Relaxed structures from a DFT study of the reaction SiH3* → SiH2* + H* (decomposition of an adsorbed fragment; the group's H moves to a surface Ge atom that is two bonds from its site, and its Si atom bonds to a surface Ge atom that is two bonds from its site) at the two atoms of one dimer (Ge-SiH3 and Ge-H) on otherwise clean Ge(001)-2×1, strained by −1.5% in its plane

They can include metastable forms and reference structures, such as a clean host or a free molecule. Learned potentials proposed many of the starting structures, and made any amorphous part.

A slab (Ge112H36Si), relaxed in r2SCAN+rVV10 with the first 64 atoms held:
149
Lattice="15.761 0 0 0 15.761 0 0 0 25" pbc="T T F"
H 1.97 0.81 6
H 5.91 0.81 6
H 9.851 0.81 6
H 13.791 0.81 6
H 1.97 3.13 6
H 5.91 3.13 6
H 9.851 3.13 6
H 13.791 3.13 6
H 1.97 4.751 6
H 5.91 4.751 6
H 9.851 4.751 6
H 13.791 4.751 6
H 1.97 7.07 6
H 5.91 7.07 6
H 9.851 7.07 6
H 13.791 7.07 6
H 1.97 8.691 6
H 5.91 8.691 6
H 9.851 8.691 6
H 13.791 8.691 6
H 1.97 11.01 6
H 5.91 11.01 6
H 9.851 11.01 6
H 13.791 11.01 6
H 1.97 12.631 6
H 5.91 12.631 6
H 9.851 12.631 6
H 13.791 12.631 6
H 1.97 14.951 6
H 5.91 14.951 6
H 9.851 14.951 6
H 13.791 14.951 6
Ge 1.97 1.97 7.013
Ge 5.91 1.97 7.013
Ge 9.851 1.97 7.013
Ge 13.791 1.97 7.013
Ge 1.97 5.91 7.013
Ge 5.91 5.91 7.013
Ge 9.851 5.91 7.013
Ge 13.791 5.91 7.013
Ge 1.97 9.851 7.013
Ge 5.91 9.851 7.013
Ge 9.851 9.851 7.013
Ge 13.791 9.851 7.013
Ge 1.97 13.791 7.013
Ge 5.91 13.791 7.013
Ge 9.851 13.791 7.013
Ge 13.791 13.791 7.013
Ge 0 1.97 8.442
Ge 3.94 1.97 8.442
Ge 7.88 1.97 8.442
Ge 11.821 1.97 8.442
Ge 0 5.91 8.442
Ge 3.94 5.91 8.442
Ge 7.88 5.91 8.442
Ge 11.821 5.91 8.442
Ge 0 9.851 8.442
Ge 3.94 9.851 8.442
Ge 7.88 9.851 8.442
Ge 11.821 9.851 8.442
Ge 0 13.791 8.442
Ge 3.94 13.791 8.442
Ge 7.88 13.791 8.442
Ge 11.821 13.791 8.442
Ge 3.955 0 9.869
Ge 7.821 0 9.871
Ge 11.832 -0.001 9.868
Ge 15.7 0 9.869
Ge 3.996 3.939 9.867
Ge 7.866 3.938 9.861
Ge 11.881 3.938 9.868
Ge 15.743 3.941 9.867
Ge 3.95 7.88 9.866
Ge 7.832 7.881 9.865
Ge 11.843 7.88 9.862
Ge 15.699 7.881 9.872
Ge 3.996 11.822 9.866
Ge 7.867 11.824 9.862
Ge 11.882 11.822 9.868
Ge 15.744 11.82 9.868
Ge 1.943 0 11.211
Ge 9.822 0 11.219
Ge 1.994 3.941 11.21
Ge 9.873 3.942 11.202
Ge 1.942 7.88 11.214
Ge 9.834 7.879 11.203
Ge 1.995 11.821 11.209
Ge 9.875 11.823 11.202
Ge 5.883 0.001 11.388
Ge 13.76 -0.001 11.383
Ge 5.939 3.932 11.374
Ge 13.819 3.948 11.387
Ge 5.887 7.879 11.368
Ge 13.762 7.881 11.391
Ge 5.939 11.828 11.373
Ge 13.819 11.813 11.388
Ge 1.97 1.971 12.618
Ge 9.858 1.977 12.617
Ge 1.97 5.908 12.622
Ge 9.898 5.903 12.591
Ge 1.973 9.853 12.62
Ge 9.9 9.857 12.584
Ge 1.973 13.79 12.618
Ge 9.858 13.785 12.622
Ge 5.895 5.907 12.834
Ge 5.894 9.852 12.833
Ge 5.914 1.972 12.863
Ge 13.795 1.971 12.853
Ge 13.775 5.911 12.87
Ge 13.776 9.85 12.873
Ge 5.914 13.788 12.859
Ge 13.796 13.789 12.854
Ge 7.975 5.939 14.137
Ge 7.978 9.82 14.127
Ge 0.078 1.837 14.219
Ge 7.966 1.831 14.222
Ge 3.862 2.108 14.218
Ge 11.751 2.105 14.217
Ge 3.864 5.776 14.222
Ge 11.713 5.819 14.214
Ge 0.071 6.045 14.217
Ge 0.076 9.714 14.216
Ge 11.711 9.944 14.212
Ge 3.866 9.986 14.223
Ge 3.866 13.656 14.219
Ge 11.753 13.656 14.222
Ge 0.08 13.921 14.217
Ge 7.962 13.93 14.225
Ge 2.961 0.001 15.017
Ge 10.846 0 15.018
Ge 0.976 3.943 15.023
Ge 8.924 3.9 15.048
Ge 2.962 7.88 15.022
Ge 0.981 11.816 15.023
Ge 8.92 11.859 15.044
Ge 8.66 7.882 15.45
Ge 11.157 7.882 15.407
Ge 8.467 0 15.859
Ge 3.359 3.941 15.865
Ge 11.304 3.958 15.853
Ge 0.583 7.88 15.859
Ge 3.367 11.822 15.867
Ge 11.299 11.8 15.854
Ge 0.583 15.759 15.858
H 11.643 7.885 16.868
H 6.005 7.883 17.159
Si 7.456 7.915 17.492
H 7.745 9.159 18.25
H 7.784 6.731 18.326

A slab (Ge112H36Si), relaxed in r2SCAN+rVV10 with the first 64 atoms held:
149
Lattice="15.761 0 0 0 15.761 0 0 0 25" pbc="T T F"
H 1.97 0.81 6
H 5.91 0.81 6
H 9.851 0.81 6
H 13.791 0.81 6
H 1.97 3.13 6
H 5.91 3.13 6
H 9.851 3.13 6
H 13.791 3.13 6
H 1.97 4.751 6
H 5.91 4.751 6
H 9.851 4.751 6
H 13.791 4.751 6
H 1.97 7.07 6
H 5.91 7.07 6
H 9.851 7.07 6
H 13.791 7.07 6
H 1.97 8.691 6
H 5.91 8.691 6
H 9.851 8.691 6
H 13.791 8.691 6
H 1.97 11.01 6
H 5.91 11.01 6
H 9.851 11.01 6
H 13.791 11.01 6
H 1.97 12.631 6
H 5.91 12.631 6
H 9.851 12.631 6
H 13.791 12.631 6
H 1.97 14.951 6
H 5.91 14.951 6
H 9.851 14.951 6
H 13.791 14.951 6
Ge 1.97 1.97 7.013
Ge 5.91 1.97 7.013
Ge 9.851 1.97 7.013
Ge 13.791 1.97 7.013
Ge 1.97 5.91 7.013
Ge 5.91 5.91 7.013
Ge 9.851 5.91 7.013
Ge 13.791 5.91 7.013
Ge 1.97 9.851 7.013
Ge 5.91 9.851 7.013
Ge 9.851 9.851 7.013
Ge 13.791 9.851 7.013
Ge 1.97 13.791 7.013
Ge 5.91 13.791 7.013
Ge 9.851 13.791 7.013
Ge 13.791 13.791 7.013
Ge 0 1.97 8.442
Ge 3.94 1.97 8.442
Ge 7.88 1.97 8.442
Ge 11.821 1.97 8.442
Ge 0 5.91 8.442
Ge 3.94 5.91 8.442
Ge 7.88 5.91 8.442
Ge 11.821 5.91 8.442
Ge 0 9.851 8.442
Ge 3.94 9.851 8.442
Ge 7.88 9.851 8.442
Ge 11.821 9.851 8.442
Ge 0 13.791 8.442
Ge 3.94 13.791 8.442
Ge 7.88 13.791 8.442
Ge 11.821 13.791 8.442
Ge 4 0 9.868
Ge 7.869 0 9.868
Ge 11.878 0 9.871
Ge 15.745 0 9.867
Ge 3.96 3.941 9.866
Ge 7.824 3.939 9.87
Ge 11.835 3.937 9.861
Ge 15.706 3.94 9.867
Ge 4.002 7.88 9.871
Ge 7.859 7.88 9.864
Ge 11.868 7.88 9.865
Ge 15.75 7.881 9.867
Ge 3.96 11.82 9.867
Ge 7.824 11.822 9.87
Ge 11.837 11.824 9.86
Ge 15.706 11.822 9.868
Ge 1.995 0.001 11.208
Ge 1.948 3.942 11.208
Ge 9.831 3.94 11.206
Ge 1.998 7.882 11.211
Ge 9.868 7.88 11.205
Ge 1.948 11.821 11.208
Ge 9.832 11.816 11.204
Ge 9.878 15.759 11.219
Ge 5.94 0.001 11.382
Ge 13.817 0.001 11.386
Ge 5.884 3.947 11.387
Ge 13.762 3.934 11.374
Ge 5.938 7.881 11.389
Ge 13.81 7.881 11.369
Ge 5.885 11.815 11.387
Ge 13.762 11.828 11.374
Ge 1.969 1.972 12.613
Ge 9.846 1.974 12.621
Ge 1.971 5.91 12.618
Ge 9.815 5.905 12.593
Ge 1.971 9.853 12.619
Ge 9.814 9.854 12.594
Ge 1.97 13.791 12.614
Ge 9.847 13.781 12.617
Ge 13.803 5.909 12.835
Ge 13.802 9.853 12.835
Ge 5.906 1.972 12.852
Ge 13.788 1.973 12.858
Ge 5.924 5.911 12.869
Ge 5.925 9.851 12.867
Ge 5.908 13.791 12.853
Ge 13.788 13.79 12.859
Ge 3.86 1.84 14.215
Ge 11.74 1.83 14.224
Ge 0.077 2.101 14.212
Ge 7.948 2.106 14.221
Ge 0.075 5.771 14.216
Ge 7.99 5.824 14.204
Ge 11.729 5.936 14.153
Ge 3.867 6.047 14.217
Ge 3.869 9.718 14.216
Ge 11.728 9.829 14.154
Ge 7.988 9.939 14.204
Ge 0.074 9.984 14.215
Ge 0.077 13.653 14.215
Ge 7.953 13.657 14.215
Ge 3.861 13.926 14.215
Ge 11.739 13.937 14.222
Ge 8.859 0.002 15.016
Ge 2.957 3.946 15.018
Ge 10.775 3.895 15.047
Ge 0.976 7.878 15.012
Ge 2.958 11.82 15.018
Ge 10.777 11.872 15.049
Ge 0.981 15.757 15.016
Ge 8.517 7.882 15.423
Ge 11.007 7.882 15.438
Ge 8.402 3.964 15.848
Ge 8.402 11.801 15.847
Ge 3.357 0.002 15.856
Ge 11.235 0.003 15.862
Ge 0.577 3.935 15.857
Ge 3.349 7.883 15.857
Ge 0.578 11.819 15.859
H 11.62 7.881 16.848
H 6.216 7.888 17.606
Si 7.702 7.885 17.655
H 8.162 6.674 18.381
H 8.168 9.095 18.377

A slab (Ge112H36Si), relaxed in r2SCAN+rVV10 with the first 64 atoms held:
149
Lattice="15.761 0 0 0 15.761 0 0 0 25" pbc="T T F"
H 1.97 0.81 6
H 5.91 0.81 6
H 9.851 0.81 6
H 13.791 0.81 6
H 1.97 3.13 6
H 5.91 3.13 6
H 9.851 3.13 6
H 13.791 3.13 6
H 1.97 4.751 6
H 5.91 4.751 6
H 9.851 4.751 6
H 13.791 4.751 6
H 1.97 7.07 6
H 5.91 7.07 6
H 9.851 7.07 6
H 13.791 7.07 6
H 1.97 8.691 6
H 5.91 8.691 6
H 9.851 8.691 6
H 13.791 8.691 6
H 1.97 11.01 6
H 5.91 11.01 6
H 9.851 11.01 6
H 13.791 11.01 6
H 1.97 12.631 6
H 5.91 12.631 6
H 9.851 12.631 6
H 13.791 12.631 6
H 1.97 14.951 6
H 5.91 14.951 6
H 9.851 14.951 6
H 13.791 14.951 6
Ge 1.97 1.97 7.013
Ge 5.91 1.97 7.013
Ge 9.851 1.97 7.013
Ge 13.791 1.97 7.013
Ge 1.97 5.91 7.013
Ge 5.91 5.91 7.013
Ge 9.851 5.91 7.013
Ge 13.791 5.91 7.013
Ge 1.97 9.851 7.013
Ge 5.91 9.851 7.013
Ge 9.851 9.851 7.013
Ge 13.791 9.851 7.013
Ge 1.97 13.791 7.013
Ge 5.91 13.791 7.013
Ge 9.851 13.791 7.013
Ge 13.791 13.791 7.013
Ge 0 1.97 8.442
Ge 3.94 1.97 8.442
Ge 7.88 1.97 8.442
Ge 11.821 1.97 8.442
Ge 0 5.91 8.442
Ge 3.94 5.91 8.442
Ge 7.88 5.91 8.442
Ge 11.821 5.91 8.442
Ge 0 9.851 8.442
Ge 3.94 9.851 8.442
Ge 7.88 9.851 8.442
Ge 11.821 9.851 8.442
Ge 0 13.791 8.442
Ge 3.94 13.791 8.442
Ge 7.88 13.791 8.442
Ge 11.821 13.791 8.442
Ge 3.955 -0.001 9.867
Ge 7.821 0 9.871
Ge 11.83 0 9.87
Ge 15.697 0 9.869
Ge 3.997 3.939 9.867
Ge 7.868 3.938 9.861
Ge 11.88 3.938 9.869
Ge 15.743 3.941 9.868
Ge 3.951 7.88 9.865
Ge 7.832 7.881 9.865
Ge 11.842 7.88 9.864
Ge 15.697 7.881 9.872
Ge 3.996 11.822 9.868
Ge 7.867 11.824 9.861
Ge 11.88 11.822 9.868
Ge 15.744 11.82 9.868
Ge 9.82 -0.001 11.221
Ge 1.994 3.94 11.21
Ge 9.873 3.94 11.206
Ge 1.942 7.88 11.211
Ge 9.834 7.881 11.206
Ge 1.995 11.82 11.211
Ge 9.874 11.821 11.204
Ge 1.942 15.759 11.206
Ge 5.882 -0.001 11.385
Ge 13.759 0.001 11.385
Ge 5.94 3.934 11.372
Ge 13.818 3.946 11.389
Ge 5.888 7.882 11.367
Ge 13.762 7.879 11.393
Ge 5.94 11.827 11.373
Ge 13.819 11.813 11.387
Ge 1.971 1.967 12.612
Ge 9.856 1.975 12.625
Ge 1.973 5.909 12.618
Ge 9.898 5.905 12.592
Ge 1.972 9.85 12.619
Ge 9.898 9.858 12.591
Ge 1.97 13.792 12.617
Ge 9.858 13.784 12.624
Ge 5.897 5.911 12.832
Ge 5.897 9.852 12.835
Ge 5.912 1.972 12.857
Ge 13.794 1.972 12.859
Ge 13.777 5.908 12.873
Ge 13.778 9.85 12.872
Ge 5.913 13.789 12.857
Ge 13.794 13.789 12.854
Ge 7.975 5.944 14.138
Ge 7.976 9.817 14.14
Ge 0.083 1.836 14.218
Ge 7.957 1.824 14.224
Ge 3.864 2.104 14.211
Ge 11.75 2.11 14.228
Ge 3.867 5.777 14.217
Ge 11.713 5.816 14.216
Ge 0.078 6.044 14.217
Ge 0.077 9.714 14.217
Ge 11.716 9.949 14.213
Ge 3.865 9.988 14.219
Ge 3.865 13.659 14.216
Ge 11.752 13.658 14.224
Ge 0.078 13.925 14.217
Ge 7.958 13.931 14.227
Ge 2.959 0.001 15.016
Ge 10.845 0.003 15.022
Ge 0.991 3.942 15.015
Ge 8.908 3.897 15.042
Ge 2.968 7.882 15.023
Ge 0.978 11.818 15.017
Ge 8.917 11.862 15.044
Ge 11.169 7.883 15.401
Ge 8.675 7.88 15.457
Ge 0.583 0 15.86
Ge 8.463 -0.002 15.866
Ge 3.37 3.938 15.856
Ge 11.278 3.963 15.859
Ge 0.588 7.879 15.859
Ge 3.36 11.826 15.858
Ge 11.293 11.804 15.857
H 11.65 7.883 16.865
H 6.136 7.875 17.363
Si 7.609 7.883 17.575
H 7.997 6.676 18.349
H 7.985 9.101 18.336

A slab (Ge112H36Si), relaxed in r2SCAN+rVV10 with the first 64 atoms held:
149
Lattice="15.761 0 0 0 15.761 0 0 0 25" pbc="T T F"
H 1.97 0.81 6
H 5.91 0.81 6
H 9.851 0.81 6
H 13.791 0.81 6
H 1.97 3.13 6
H 5.91 3.13 6
H 9.851 3.13 6
H 13.791 3.13 6
H 1.97 4.751 6
H 5.91 4.751 6
H 9.851 4.751 6
H 13.791 4.751 6
H 1.97 7.07 6
H 5.91 7.07 6
H 9.851 7.07 6
H 13.791 7.07 6
H 1.97 8.691 6
H 5.91 8.691 6
H 9.851 8.691 6
H 13.791 8.691 6
H 1.97 11.01 6
H 5.91 11.01 6
H 9.851 11.01 6
H 13.791 11.01 6
H 1.97 12.631 6
H 5.91 12.631 6
H 9.851 12.631 6
H 13.791 12.631 6
H 1.97 14.951 6
H 5.91 14.951 6
H 9.851 14.951 6
H 13.791 14.951 6
Ge 1.97 1.97 7.013
Ge 5.91 1.97 7.013
Ge 9.851 1.97 7.013
Ge 13.791 1.97 7.013
Ge 1.97 5.91 7.013
Ge 5.91 5.91 7.013
Ge 9.851 5.91 7.013
Ge 13.791 5.91 7.013
Ge 1.97 9.851 7.013
Ge 5.91 9.851 7.013
Ge 9.851 9.851 7.013
Ge 13.791 9.851 7.013
Ge 1.97 13.791 7.013
Ge 5.91 13.791 7.013
Ge 9.851 13.791 7.013
Ge 13.791 13.791 7.013
Ge 0 1.97 8.442
Ge 3.94 1.97 8.442
Ge 7.88 1.97 8.442
Ge 11.821 1.97 8.442
Ge 0 5.91 8.442
Ge 3.94 5.91 8.442
Ge 7.88 5.91 8.442
Ge 11.821 5.91 8.442
Ge 0 9.851 8.442
Ge 3.94 9.851 8.442
Ge 7.88 9.851 8.442
Ge 11.821 9.851 8.442
Ge 0 13.791 8.442
Ge 3.94 13.791 8.442
Ge 7.88 13.791 8.442
Ge 11.821 13.791 8.442
Ge 7.861 3.936 9.847
Ge 11.897 3.926 9.847
Ge 11.861 7.895 9.845
Ge 3.965 0.005 9.882
Ge 7.831 0.004 9.882
Ge 11.809 0.008 9.881
Ge 15.694 0.001 9.875
Ge 3.987 3.934 9.859
Ge 15.751 3.94 9.867
Ge 3.956 7.885 9.863
Ge 7.845 7.884 9.863
Ge 15.708 7.879 9.873
Ge 4.002 11.819 9.882
Ge 7.865 11.82 9.869
Ge 11.846 11.811 9.89
Ge 15.731 11.818 9.878
Ge 9.886 3.897 11.145
Ge 1.997 3.942 11.214
Ge 1.951 7.878 11.214
Ge 9.87 7.932 11.175
Ge 1.99 11.822 11.211
Ge 1.94 15.758 11.21
Ge 9.816 0.026 11.266
Ge 9.842 11.803 11.258
Ge 5.9 0.011 11.414
Ge 13.742 0.005 11.383
Ge 5.926 3.918 11.351
Ge 13.822 3.935 11.375
Ge 5.894 7.9 11.359
Ge 13.766 7.878 11.38
Ge 5.951 11.822 11.405
Ge 13.792 11.805 11.397
Ge 9.975 5.902 12.415
Ge 1.948 1.969 12.615
Ge 1.99 5.91 12.629
Ge 1.96 9.851 12.615
Ge 1.965 13.791 12.625
Ge 9.818 13.794 12.628
Ge 9.778 2.021 12.665
Ge 9.825 9.826 12.67
Ge 5.895 5.907 12.792
Ge 5.926 2 12.912
Ge 13.748 1.971 12.882
Ge 13.787 5.898 12.868
Ge 5.929 9.838 12.898
Ge 13.75 9.831 12.904
Ge 5.94 13.801 12.901
Ge 13.758 13.79 12.871
Ge 8.075 5.898 13.834
Ge 11.691 5.78 14.128
Ge 0.056 1.833 14.218
Ge 3.841 2.101 14.211
Ge 11.686 2.185 14.219
Ge 3.894 5.764 14.231
Ge 0.083 6.035 14.212
Ge 0.069 9.701 14.22
Ge 11.682 9.879 14.248
Ge 3.853 9.978 14.211
Ge 3.865 13.648 14.222
Ge 11.708 13.653 14.227
Ge 0.059 13.917 14.215
Ge 8.003 13.883 14.248
Ge 7.959 2.035 14.334
Ge 7.974 9.794 14.289
Ge 10.744 0.027 15.009
Ge 0.981 3.931 15.025
Ge 2.968 7.868 15.02
Ge 0.969 11.812 15.019
Ge 2.952 15.753 15.024
Ge 11.061 7.791 15.433
Ge 8.73 4.191 15.522
Ge 8.589 7.647 15.513
Ge 8.688 11.847 15.535
Ge 8.424 0.044 15.878
Ge 3.359 3.928 15.871
Ge 11.241 4.028 15.932
Ge 0.589 7.864 15.864
Ge 3.347 11.813 15.862
Ge 11.198 11.79 15.875
Ge 0.569 15.752 15.859
H 6.269 5.909 16.851
H 11.645 7.706 16.854
H 7.958 11.842 16.895
Si 7.755 5.889 16.994
H 8.088 5.944 18.445

A slab (Ge112H38Si), relaxed in r2SCAN+rVV10 with the first 64 atoms held:
151
Lattice="15.761 0 0 0 15.761 0 0 0 25" pbc="T T F"
H 1.97 0.81 6
H 5.91 0.81 6
H 9.851 0.81 6
H 13.791 0.81 6
H 1.97 3.13 6
H 5.91 3.13 6
H 9.851 3.13 6
H 13.791 3.13 6
H 1.97 4.751 6
H 5.91 4.751 6
H 9.851 4.751 6
H 13.791 4.751 6
H 1.97 7.07 6
H 5.91 7.07 6
H 9.851 7.07 6
H 13.791 7.07 6
H 1.97 8.691 6
H 5.91 8.691 6
H 9.851 8.691 6
H 13.791 8.691 6
H 1.97 11.01 6
H 5.91 11.01 6
H 9.851 11.01 6
H 13.791 11.01 6
H 1.97 12.631 6
H 5.91 12.631 6
H 9.851 12.631 6
H 13.791 12.631 6
H 1.97 14.951 6
H 5.91 14.951 6
H 9.851 14.951 6
H 13.791 14.951 6
Ge 1.97 1.97 7.013
Ge 5.91 1.97 7.013
Ge 9.851 1.97 7.013
Ge 13.791 1.97 7.013
Ge 1.97 5.91 7.013
Ge 5.91 5.91 7.013
Ge 9.851 5.91 7.013
Ge 13.791 5.91 7.013
Ge 1.97 9.851 7.013
Ge 5.91 9.851 7.013
Ge 9.851 9.851 7.013
Ge 13.791 9.851 7.013
Ge 1.97 13.791 7.013
Ge 5.91 13.791 7.013
Ge 9.851 13.791 7.013
Ge 13.791 13.791 7.013
Ge 0 1.97 8.442
Ge 3.94 1.97 8.442
Ge 7.88 1.97 8.442
Ge 11.821 1.97 8.442
Ge 0 5.91 8.442
Ge 3.94 5.91 8.442
Ge 7.88 5.91 8.442
Ge 11.821 5.91 8.442
Ge 0 9.851 8.442
Ge 3.94 9.851 8.442
Ge 7.88 9.851 8.442
Ge 11.821 9.851 8.442
Ge 0 13.791 8.442
Ge 3.94 13.791 8.442
Ge 7.88 13.791 8.442
Ge 11.821 13.791 8.442
Ge 11.893 3.925 9.848
Ge 11.865 7.895 9.843
Ge 3.967 0.003 9.879
Ge 7.827 0.003 9.879
Ge 11.814 0.007 9.878
Ge 15.701 0.001 9.869
Ge 3.993 3.931 9.859
Ge 7.864 3.935 9.856
Ge 15.752 3.939 9.867
Ge 3.956 7.888 9.859
Ge 7.839 7.884 9.861
Ge 15.717 7.883 9.865
Ge 3.998 11.818 9.877
Ge 7.857 11.82 9.87
Ge 11.84 11.813 9.886
Ge 15.731 11.82 9.873
Ge 1.944 0 11.209
Ge 2 3.943 11.213
Ge 9.891 3.897 11.165
Ge 1.954 7.882 11.213
Ge 9.865 7.924 11.165
Ge 1.986 11.825 11.21
Ge 9.813 0.021 11.256
Ge 9.836 11.796 11.256
Ge 5.897 0.008 11.412
Ge 13.753 0.004 11.376
Ge 5.927 3.915 11.36
Ge 13.819 3.937 11.373
Ge 5.887 7.899 11.357
Ge 13.78 7.889 11.37
Ge 5.94 11.82 11.402
Ge 13.79 11.812 11.388
Ge 9.977 5.911 12.429
Ge 1.957 1.97 12.615
Ge 2.004 5.913 12.623
Ge 1.957 9.855 12.616
Ge 1.962 13.794 12.621
Ge 9.798 13.794 12.619
Ge 9.768 2 12.671
Ge 9.797 9.813 12.663
Ge 5.899 5.909 12.768
Ge 13.834 5.912 12.827
Ge 13.791 13.794 12.848
Ge 5.927 1.984 12.902
Ge 13.787 1.972 12.856
Ge 5.909 9.836 12.88
Ge 13.774 9.843 12.87
Ge 5.919 13.793 12.881
Ge 8.07 5.902 13.836
Ge 11.746 5.913 14.092
Ge 0.071 1.83 14.226
Ge 11.714 2.025 14.198
Ge 3.849 2.099 14.211
Ge 3.908 5.772 14.223
Ge 0.102 6.038 14.21
Ge 0.069 9.704 14.224
Ge 11.688 9.832 14.189
Ge 3.849 9.983 14.212
Ge 3.858 13.653 14.22
Ge 11.718 13.756 14.176
Ge 0.069 13.92 14.223
Ge 7.976 13.885 14.237
Ge 7.949 1.95 14.349
Ge 7.941 9.777 14.291
Ge 0.99 3.933 15.019
Ge 2.977 7.87 15.017
Ge 0.97 11.811 15.022
Ge 2.953 15.756 15.024
Ge 10.72 0.008 15.094
Ge 11.035 4.019 15.428
Ge 11.073 7.823 15.425
Ge 8.545 4.138 15.453
Ge 8.585 7.65 15.461
Ge 8.552 11.839 15.469
Ge 11.041 11.803 15.466
Ge 3.37 3.933 15.857
Ge 0.595 7.866 15.86
Ge 3.35 11.816 15.859
Ge 0.573 15.754 15.866
Ge 8.357 15.755 15.89
H 11.643 4.046 16.84
H 11.655 7.768 16.848
H 11.631 11.832 16.885
H 8.063 11.858 16.927
H 6.333 5.914 16.957
Si 7.824 5.9 16.991
H 8.262 5.902 18.417

A slab (Ge112H36Si), relaxed in r2SCAN+rVV10 with the first 64 atoms held:
149
Lattice="15.761 0 0 0 15.761 0 0 0 25" pbc="T T F"
H 1.97 0.81 6
H 5.91 0.81 6
H 9.851 0.81 6
H 13.791 0.81 6
H 1.97 3.13 6
H 5.91 3.13 6
H 9.851 3.13 6
H 13.791 3.13 6
H 1.97 4.751 6
H 5.91 4.751 6
H 9.851 4.751 6
H 13.791 4.751 6
H 1.97 7.07 6
H 5.91 7.07 6
H 9.851 7.07 6
H 13.791 7.07 6
H 1.97 8.691 6
H 5.91 8.691 6
H 9.851 8.691 6
H 13.791 8.691 6
H 1.97 11.01 6
H 5.91 11.01 6
H 9.851 11.01 6
H 13.791 11.01 6
H 1.97 12.631 6
H 5.91 12.631 6
H 9.851 12.631 6
H 13.791 12.631 6
H 1.97 14.951 6
H 5.91 14.951 6
H 9.851 14.951 6
H 13.791 14.951 6
Ge 1.97 1.97 7.013
Ge 5.91 1.97 7.013
Ge 9.851 1.97 7.013
Ge 13.791 1.97 7.013
Ge 1.97 5.91 7.013
Ge 5.91 5.91 7.013
Ge 9.851 5.91 7.013
Ge 13.791 5.91 7.013
Ge 1.97 9.851 7.013
Ge 5.91 9.851 7.013
Ge 9.851 9.851 7.013
Ge 13.791 9.851 7.013
Ge 1.97 13.791 7.013
Ge 5.91 13.791 7.013
Ge 9.851 13.791 7.013
Ge 13.791 13.791 7.013
Ge 0 1.97 8.442
Ge 3.94 1.97 8.442
Ge 7.88 1.97 8.442
Ge 11.821 1.97 8.442
Ge 0 5.91 8.442
Ge 3.94 5.91 8.442
Ge 7.88 5.91 8.442
Ge 11.821 5.91 8.442
Ge 0 9.851 8.442
Ge 3.94 9.851 8.442
Ge 7.88 9.851 8.442
Ge 11.821 9.851 8.442
Ge 0 13.791 8.442
Ge 3.94 13.791 8.442
Ge 7.88 13.791 8.442
Ge 11.821 13.791 8.442
Ge 11.893 3.924 9.849
Ge 11.863 7.896 9.845
Ge 3.967 0.003 9.877
Ge 7.829 0.003 9.88
Ge 11.81 0.007 9.88
Ge 15.701 0.001 9.867
Ge 3.994 3.931 9.858
Ge 7.864 3.935 9.859
Ge 15.753 3.939 9.866
Ge 3.954 7.888 9.856
Ge 7.839 7.885 9.863
Ge 15.717 7.883 9.864
Ge 3.999 11.818 9.877
Ge 7.857 11.82 9.873
Ge 11.841 11.813 9.887
Ge 15.732 11.82 9.872
Ge 1.944 0.001 11.207
Ge 2.001 3.944 11.212
Ge 9.893 3.893 11.169
Ge 1.954 7.882 11.212
Ge 9.867 7.928 11.174
Ge 1.987 11.825 11.209
Ge 9.813 0.024 11.266
Ge 9.838 11.8 11.259
Ge 5.895 0.008 11.409
Ge 13.753 0.002 11.373
Ge 5.926 3.913 11.361
Ge 13.821 3.937 11.371
Ge 5.882 7.9 11.352
Ge 13.78 7.887 11.368
Ge 5.939 11.82 11.405
Ge 13.792 11.811 11.387
Ge 9.973 5.906 12.431
Ge 1.956 1.971 12.613
Ge 2.002 5.914 12.623
Ge 1.956 9.855 12.614
Ge 1.961 13.795 12.619
Ge 9.789 13.79 12.632
Ge 9.759 2.011 12.689
Ge 9.789 9.826 12.674
Ge 5.893 5.912 12.763
Ge 13.834 5.91 12.826
Ge 13.792 13.793 12.844
Ge 5.923 1.981 12.902
Ge 13.79 1.971 12.851
Ge 5.906 9.832 12.879
Ge 13.775 9.842 12.867
Ge 5.915 13.795 12.881
Ge 8.06 5.909 13.834
Ge 11.753 5.897 14.099
Ge 0.07 1.829 14.223
Ge 11.729 2.028 14.205
Ge 3.846 2.099 14.211
Ge 3.906 5.771 14.223
Ge 0.1 6.036 14.208
Ge 0.068 9.701 14.222
Ge 11.698 9.836 14.196
Ge 3.846 9.981 14.211
Ge 3.855 13.653 14.22
Ge 11.729 13.736 14.184
Ge 0.068 13.918 14.219
Ge 7.962 13.894 14.244
Ge 7.929 9.774 14.3
Ge 7.934 1.943 14.36
Ge 0.987 3.932 15.02
Ge 2.974 7.868 15.017
Ge 0.966 11.809 15.018
Ge 2.947 15.755 15.022
Ge 10.739 0.001 15.074
Ge 11.076 7.818 15.415
Ge 11.033 4.009 15.457
Ge 8.52 4.139 15.451
Ge 8.586 7.649 15.463
Ge 8.532 11.841 15.472
Ge 11.044 11.797 15.503
Ge 3.369 3.932 15.857
Ge 0.591 7.864 15.858
Ge 3.346 11.815 15.857
Ge 0.566 15.753 15.863
Ge 8.377 15.755 15.896
H 11.655 7.77 16.839
H 8.022 11.86 16.923
H 6.315 5.936 16.953
Si 7.806 5.904 16.99
H 8.241 5.901 18.416
